Calculated properties

With r2SCAN+U, we obtain for melilite CoSr<sub>2</sub>Si<sub>2</sub>O<sub>7</sub> a maximum longitudinal piezoelectric strain coefficient of 0.056 pC/N, a largest e<sub>33</sub> over all crystal orientations of 0.00 C/m², a max. clamped-film piezoelectric constant e31,f of 0.10 C/m², a d<sub>h</sub> of 0.0 pC/N and a maximum shear piezoelectric coefficient of 1.9 pC/N. With r2SCAN+U+rVV10, we obtain for rhombohedral FeBiO<sub>3</sub> in R3c a maximum longitudinal piezoelectric strain coefficient of 65.07 pC/N, a largest e<sub>33</sub> over all crystal orientations of 4.77 C/m², a max. clamped-film piezoelectric constant e31,f of 5.12 C/m², a d<sub>h</sub> of 23.5 pC/N, a lowest eigenvalue of the piezoelectric strain tensor d<sub>3jk</sub> (field along polar axis 3) of 4.3 pC/N and a maximum shear piezoelectric coefficient of 124.4 pC/N. Calculations on BaCrF5 in P212121 with r2SCAN yield a maximum longitudinal piezoelectric strain coefficient of 1.2 pC/N, a largest e<sub>33</sub> over all crystal orientations of 0.08 C/m², a max. clamped-film piezoelectric constant e31,f of 0.10 C/m², a d<sub>h</sub> of 0.0 pC/N and a maximum shear piezoelectric coefficient of 3.9 pC/N. Calculations on V<sub>2</sub>CaKF<sub>9</sub> in C222<sub>1</sub> with r2SCAN+U yield a maximum longitudinal piezoelectric strain coefficient of 0.96 pC/N, a largest e<sub>33</sub> over all crystal orientations of 0.03 C/m², a max. clamped-film piezoelectric constant e31,f of 0.12 C/m² and a d<sub>h</sub> of 0.0 pC/N. Calculations on Al<sub>3</sub>FeSr<sub>2</sub>O<sub>8</sub> in P2<sub>1</sub> with r2SCAN+U yield a maximum longitudinal piezoelectric strain coefficient of 10.4 pC/N, a largest e<sub>33</sub> over all crystal orientations of 1.01 C/m², a max. clamped-film piezoelectric constant e31,f of 0.46 C/m², a d<sub>h</sub> of 7.0 pC/N, a lowest eigenvalue of the piezoelectric strain tensor d<sub>3jk</sub> (field along polar axis 3) of -4.4 pC/N and a maximum shear piezoelectric coefficient of 11.38 pC/N. Calculations on Mo<sub>2</sub>Ca<sub>3</sub>O<sub>7</sub> in Cmc2<sub>1</sub> with r2SCAN yield a maximum longitudinal piezoelectric strain coefficient of 5.0 pC/N, a largest e<sub>33</sub> over all crystal orientations of 0.43 C/m², a max. clamped-film piezoelectric constant e31,f of 0.57 C/m², a d<sub>h</sub> of 0.6 pC/N, a lowest eigenvalue of the piezoelectric strain tensor d<sub>3jk</sub> (field along polar axis 3) of -3.8 pC/N and a maximum shear piezoelectric coefficient of 6.5 pC/N. With r2SCAN+rVV10, we obtain for Ca4MnS5 in I-4 a maximum longitudinal piezoelectric strain coefficient of 15.17 pC/N, a largest e<sub>33</sub> over all crystal orientations of 0.40 C/m², a max. clamped-film piezoelectric constant e31,f of 0.45 C/m², a d<sub>h</sub> of 0.0 pC/N and a maximum shear piezoelectric coefficient of 28.1 pC/N. Calculations on FeMnBiSrO<sub>6</sub> in R3 with r2SCAN+U yield a maximum longitudinal piezoelectric strain coefficient of 13.7 pC/N, a largest e<sub>33</sub> over all crystal orientations of 2.65 C/m², a max. clamped-film piezoelectric constant e31,f of 1.99 C/m², a d<sub>h</sub> of 11.0 pC/N, a lowest eigenvalue of the piezoelectric strain tensor d<sub>3jk</sub> (field along polar axis 3) of 1.0 pC/N and a maximum shear piezoelectric coefficient of 25.0 pC/N. Calculations on MnMg<sub>3</sub>S<sub>4</sub> in P-43m with r2SCAN yield a maximum longitudinal piezoelectric strain coefficient of 5.2 pC/N, a largest e<sub>33</sub> over all crystal orientations of 0.32 C/m², a max. clamped-film piezoelectric constant e31,f of 0.28 C/m², a d<sub>h</sub> of 0.0 pC/N and a maximum shear piezoelectric coefficient of 9.0 pC/N. Calculations on Fe<sub>4</sub>Li<sub>8</sub>O<sub>11</sub> in P1 with r2SCAN+U+rVV10 yield a maximum longitudinal piezoelectric strain coefficient of 4.56 pC/N, a largest e<sub>33</sub> over all crystal orientations of 0.46 C/m², a max. clamped-film piezoelectric constant e31,f of 0.44 C/m², a d<sub>h</sub> of 2.3 pC/N and a maximum shear piezoelectric coefficient of 7.3 pC/N. Calculations on Na2FeAlSi4O12 in C2 with r2SCAN+U yield a maximum longitudinal piezoelectric strain coefficient of 0.5 pC/N, a largest e<sub>33</sub> over all crystal orientations of 0.08 C/m², a max. clamped-film piezoelectric constant e31,f of 0.13 C/m², a d<sub>h</sub> of 0.1 pC/N, a lowest eigenvalue of the piezoelectric strain tensor d<sub>3jk</sub> (field along polar axis 3) of -0.2 pC/N and a maximum shear piezoelectric coefficient of 1.65 pC/N. Calculations on VSr<sub>3</sub>O<sub>6</sub> in Cmc2<sub>1</sub> with r2SCAN yield a maximum longitudinal piezoelectric strain coefficient of 3.5 pC/N, a largest e<sub>33</sub> over all crystal orientations of 0.36 C/m², a max. clamped-film piezoelectric constant e31,f of 0.22 C/m², a d<sub>h</sub> of 4.55 pC/N, a lowest eigenvalue of the piezoelectric strain tensor d<sub>3jk</sub> (field along polar axis 3) of -0.4 pC/N and a maximum shear piezoelectric coefficient of 4.6 pC/N. Calculations on MnMgTe<sub>2</sub> in I-42d with r2SCAN yield a maximum longitudinal piezoelectric strain coefficient of 2.3 pC/N, a largest e<sub>33</sub> over all crystal orientations of 0.08 C/m², a max. clamped-film piezoelectric constant e31,f of 0.09 C/m², a d<sub>h</sub> of 0.0 pC/N and a maximum shear piezoelectric coefficient of 4.9 pC/N. Calculations on distorted infinite-layer FeCaO<sub>2</sub> with r2SCAN yield a maximum longitudinal piezoelectric strain coefficient of 14.1 pC/N, a largest e<sub>33</sub> over all crystal orientations of 0.83 C/m², a max. clamped-film piezoelectric constant e31,f of 1.19 C/m², a d<sub>h</sub> of 0.0 pC/N and a maximum shear piezoelectric coefficient of 31.6 pC/N. With r2SCAN+U, we obtain for VCs<sub>3</sub>F<sub>8</sub> in P6<sub>3</sub>mc a maximum longitudinal piezoelectric strain coefficient of 16.0 pC/N, a largest e<sub>33</sub> over all crystal orientations of 0.40 C/m², a max. clamped-film piezoelectric constant e31,f of 0.10 C/m², a maximum longitudinal piezoelectric voltage coefficient of 142.9 mV m/N, a maximum piezoelectric energy-harvesting FOM (e<sub>31</sub>,f)²/(ε_0ε_r) of 0.1 GPa and a d<sub>h</sub> of 20.4 pC/N. With r2SCAN+U, we obtain for V<sub>4</sub>CrFe<sub>3</sub>O<sub>16</sub> in C2 a maximum longitudinal piezoelectric strain coefficient of 0.8 pC/N, a largest e<sub>33</sub> over all crystal orientations of 0.12 C/m², a max. clamped-film piezoelectric constant e31,f of 0.11 C/m², a d<sub>h</sub> of 0.4 pC/N, a lowest eigenvalue of the piezoelectric strain tensor d<sub>3jk</sub> (field along polar axis 3) of -0.2 pC/N and a maximum shear piezoelectric coefficient of 1.9 pC/N. With r2SCAN+U, we obtain for Cs2CoSiO4 in Cmc21 a maximum longitudinal piezoelectric strain coefficient of 1.47 pC/N, a largest e<sub>33</sub> over all crystal orientations of 0.02 C/m², a max. clamped-film piezoelectric constant e31,f of 0.08 C/m², a d<sub>h</sub> of 0.5 pC/N and a lowest eigenvalue of the piezoelectric strain tensor d<sub>3jk</sub> (field along polar axis 3) of -0.6 pC/N.